Compound; Symmetry; Theory; Remark; Result
ZrVBr6; P-31m; r2SCAN+D3(BJ); -; "density 4.271 g/cm^3; mean nearest-neighbour distance 2.615 Å; a-axis lattice constant 6.630 Å; cell length c 6.349 Å; average Zr-site bond length (6 nearest neighbors) 2.637 Å"
HgSn4SeTe4; #107; r²SCAN; -; "density 6.792 g/cm^3; mean nearest-neighbour distance 2.993 Å; a-axis lattice constant 4.379 Å; cell length c 32.25 Å; average Hg-site bond length (6 nearest neighbors) 3.173 Å"
ZrCuAl5; #123; r²SCAN; -; "density 4.147 g/cm^3; mean nearest-neighbour distance 2.598 Å; a-axis lattice constant 4.125 Å; cell length c 6.817 Å; average Cu-site bond length (8 nearest neighbors) 2.479 Å"
YZn2Si2; C2/m; GGA-PBEsol; -; "density 5.415 g/cm^3; mean nearest-neighbour distance 2.541 Å; a-axis lattice constant 5.600 Å; lattice parameter b 5.604 Å; cell length c 6.048 Å; ∠(a, c) of the conventional cell 117.0 deg"
VSn2Se4Te2; #12; r2SCAN+rVV10; not the ground state; "density 6.132 g/cm^3; mean nearest-neighbour distance 2.634 Å; a-axis lattice constant 6.885 Å; lattice parameter b 11.74 Å; cell length c 5.764 Å; ∠(a, c) of the conventional cell 92.84 deg"
RuFeO3; Amm2; GGA-PBEsol; not the ground state; "density 5.932 g/cm^3; mean nearest-neighbour distance 1.911 Å; a-axis lattice constant 3.151 Å; lattice parameter b 3.925 Å; cell length c 9.277 Å; average Ru-site bond length (6 nearest neighbors) 2.014 Å"
K5RbTe2F2; #139; r²SCAN; -; "density 3.193 g/cm^3; mean nearest-neighbour distance 2.859 Å; a-axis lattice constant 7.482 Å; cell length c 10.67 Å; average nearest-neighbor distance around Rb (CN = 2) 2.740 Å; average nearest-neighbor distance around K (CN = 2) 2.636 Å"
Ge2SSe; I-42d; r²SCAN; -; "density 4.161 g/cm^3; mean nearest-neighbour distance 2.583 Å; a-axis lattice constant 5.295 Å; cell length c 14.59 Å; average Ge-site bond length (4 nearest neighbors) 2.616 Å"
Rh2PtAl3; P4/mmm; r²SCAN; -; "density 9.795 g/cm^3; mean nearest-neighbour distance 2.594 Å; a-axis lattice constant 3.054 Å; cell length c 8.759 Å; average Pt-site bond length (8 nearest neighbors) 2.631 Å"
NiFe5; #10; r²SCAN; -; "density 7.933 g/cm^3; mean nearest-neighbour distance 2.445 Å; a-axis lattice constant 4.625 Å; lattice parameter b 2.480 Å; cell length c 6.196 Å; ∠(a, c) of the conventional cell 95.54 deg"
HfZr2VN4; Pmmm; GGA-PBEsol; -; "density 8.806 g/cm^3; mean nearest-neighbour distance 2.203 Å; a-axis lattice constant 3.152 Å; lattice parameter b 4.466 Å; cell length c 6.269 Å; average V-site bond length (6 nearest neighbors) 2.211 Å"
KAsS2; #164; r²SCAN; -; "density 3.193 g/cm^3; mean nearest-neighbour distance 2.752 Å; a-axis lattice constant 3.812 Å; cell length c 7.362 Å; average As-site bond length (6 nearest neighbors) 2.616 Å"
Cs2Ge2TeSeS4; #1; r²SCAN; -; "density 3.472 g/cm^3; mean nearest-neighbour distance 2.495 Å; a-axis lattice constant 7.145 Å; lattice parameter b 7.377 Å; cell length c 7.531 Å; mean nearest-neighbor distance dNN(Te) 2.477 Å"
K2Ag4BiAs; #25; r²SCAN; -; "density 5.886 g/cm^3; mean nearest-neighbour distance 2.931 Å; a-axis lattice constant 4.813 Å; lattice parameter b 7.006 Å; cell length c 6.638 Å; average Ag-site bond length (6 nearest neighbors) 2.823 Å"
MgPd5P; #123; r²SCAN; -; "density 9.246 g/cm^3; mean nearest-neighbour distance 2.508 Å; a-axis lattice constant 3.905 Å; cell length c 6.918 Å; average P-site bond length (8 nearest neighbors) 2.407 Å"
Hf2VS3Te3; #156; rVV10; -; "density 6.449 g/cm^3; mean nearest-neighbour distance 2.668 Å; a-axis lattice constant 3.729 Å; cell length c 18.96 Å; average V-site bond length (3 nearest neighbors) 2.396 Å"
ZnCdOS; #9; HSE; -; "density 5.308 g/cm^3; mean nearest-neighbour distance 2.133 Å; a-axis lattice constant 7.449 Å; lattice parameter b 7.468 Å; cell length c 6.149 Å; ∠(a, c) of the conventional cell 124.3 deg"
AgCu2Ti; #119; r²SCAN; -; "density 8.303 g/cm^3; mean nearest-neighbour distance 2.686 Å; a-axis lattice constant 3.930 Å; cell length c 7.325 Å; average Ti-site bond length (12 nearest neighbors) 2.717 Å"
La6Zn4AlGa; #139; r²SCAN; -; "density 6.166 g/cm^3; mean nearest-neighbour distance 3.254 Å; a-axis lattice constant 5.282 Å; cell length c 23.00 Å; average nearest-neighbor distance around Ga (CN = 8) 3.278 Å; average nearest-neighbor distance around Al (CN = 8) 3.278 Å"
FeCu2Ga4; #139; r²SCAN; doubtful: a missing or small moment may come from starting with too little spin, or none; density 7.910 g/cm^3
TaCo2P2; #164; r²SCAN; -; "density 9.246 g/cm^3; mean nearest-neighbour distance 2.230 Å; a-axis lattice constant 3.586 Å; cell length c 5.818 Å; average Ta-site bond length (6 nearest neighbors) 2.578 Å"
Ca2ThTe2S2; #65; r²SCAN; -; "density 4.776 g/cm^3; mean nearest-neighbour distance 2.937 Å; a-axis lattice constant 8.215 Å; lattice parameter b 12.60 Å; cell length c 4.244 Å; average nearest-neighbor distance around Te (CN = 4) 3.133 Å"
YCo2Ag; #123; GGA-PBEsol; -; "density 8.547 g/cm^3; mean nearest-neighbour distance 2.754 Å; a-axis lattice constant 4.040 Å; cell length c 3.745 Å; average Y-site bond length (12 nearest neighbors) 2.789 Å"
Cs2SiCl6; Fm-3m; HSE; -; "density 2.978 g/cm^3; mean nearest-neighbour distance 2.549 Å; a-axis lattice constant 10.42 Å; average Si-site bond length (6 nearest neighbors) 2.219 Å"